DFT results

r2SCAN+rVV10 predicts that a single B adatom on bare GaN(10-10) (remark: not checked against measurements; one such structure, met by chance) has an adsorption energy from the free atom, once it has entered or rearranged the surface of -7.023 eV.
r2SCAN+rVV10 gives an adsorbed Cl monomer on the clean (0001) surface of beta-Si3N4 (remark: not checked against measurements; a lower site may have been missed; probably depends on the cell's size; the surface is metastable, as it has a lower form; one such structure, met by chance) an adsorption energy from the free atom, once it has entered or rearranged the surface of -3.530 eV.
r2SCAN+rVV10 predicts that a single Co atom adsorbed on clean InAs(110) (remark: this method missed its lab check on metal adatoms; one such structure, met by chance) has an adsorption energy from the free atom, once it has entered or rearranged the surface of -3.214 eV.
r2SCAN+rVV10 gives Ta adatom at a close-packed Cu(100) step (remark: this method missed its lab check on metal adatoms; functionals disagree on its spin; one such structure, met by chance) an adsorption energy from the free atom, once it has entered or rearranged the surface of -6.243 eV.